DFT results

HSE06 run on Cu2IrCl8 in P-1, triclinic finished: theoretical band gap = 0.8 eV